[DD-PBE0 on HSE06 geometries] β-Si3N4 [P63/m], defect pair of an O substitutional on N and a N vacancy defect, charge +1, spin 1/2, on the N site with 3 Si at a mean 1.73 Å and the N site with 3 Si at a mean 1.74 Å, about Cs symmetry, nucleus: Si with 3 N at 1.71 Å, 2.51 Å from the atom with the most spin (remark: this charge is never the stable one; the isotropic part lacks core polarization): isotropic ²⁹Si hyperfine coupling a = -268 MHz, axial ²⁹Si hyperfine coupling b (A∥ = a + 2b) = -27.4 MHz
[PBEsol on HSE06 geometries] Si-I, defect pair of In at a substitutional site and In at a substitutional site, charge -1, spin 1/2, about D3d symmetry, nucleus: Si with 4 Si at 2.34 to 2.36 Å, 7.55 Å from the atom with the most spin, mean of 6 alike (remark: the isotropic part lacks core polarization): isotropic ²⁹Si hyperfine coupling a = -3.63 MHz, axial ²⁹Si hyperfine coupling b (A∥ = a + 2b) = -1.34 MHz
[PBEsol on HSE06 geometries] alpha-quartz SiO2 [P3221], vacancy of Si next to interstitial H, charge 0, spin 1/2, about C1 symmetry, nucleus: Si with 4 O at 1.60 to 1.62 Å, 3.6 Å from the atom with the most spin (remark: the isotropic part lacks core polarization): isotropic ²⁹Si hyperfine coupling a = -0.02 MHz, axial ²⁹Si hyperfine coupling b (A∥ = a + 2b) = -0.29 MHz
[DD-PBE0 on HSE06 geometries] Si2N2O [Cmc21], defect pair of a C substitutional on N and an O vacancy defect, charge +2, spin 1/2, about C1 symmetry, nucleus: Si with 1 O at 1.61 Å, 2 N at 1.70 to 1.75 Å and 1 C at 1.80 Å, 1.8 Å from the atom with the most spin (remark: the isotropic part lacks core polarization): isotropic ²⁹Si hyperfine coupling a = 36.3 MHz, axial ²⁹Si hyperfine coupling b (A∥ = a + 2b) = -1.39 MHz
[HSE] 4H-SiC [P63mc], defect pair of a P substitutional on C and a C vacancy defect, 4H polytype, charge +2, spin 1/2, on the quasi-cubic site of C and the quasi-cubic site of C, about C1 symmetry, nucleus: Si with 3 C at 1.87 to 1.91 Å and 1 Si at 2.63 Å, 3.31 Å from the atom with the most spin (remark: the isotropic part lacks core polarization): isotropic ²⁹Si hyperfine coupling a = -26.0 MHz, axial ²⁹Si hyperfine coupling b (A∥ = a + 2b) = -8.63 MHz
[HSE] zinc-blende SiGe [F-43m], Si vacancy defect, an ordered alloy, charge -2, spin 1, about C3v symmetry, nucleus: Si with 4 Ge at 2.40 to 2.41 Å, 6.22 Å from the atom with the most spin, mean of 6 alike (remark: the ground state is unsure; the isotropic part lacks core polarization): isotropic ²⁹Si hyperfine coupling a = -4.89 MHz, axial ²⁹Si hyperfine coupling b (A∥ = a + 2b) = -1.07 MHz